DFT-LDA gives orthorhombic Cd1 Cs2 Hg1 Li2 Se4 [No. 21] (remark: doubtful: it includes the strain energy of another functional's geometry) an energy of mixing from CsLiHgSe2 and CsLiCdSe2 in the I-4m2 structure of 0.318 meV/atom.